First-principles data

GW (G0W0@HSE06) run on C7H3ClN2O2 in #2, at 4.5 gigapascals finished: theoretical smallest direct gap = 5.239 eV
r²SCAN run on CsPdO6Br in #149, (11-20)-plane biaxial strain: +2.25%, cell clamped out of plane finished: theoretical smallest direct gap = 1.696 eV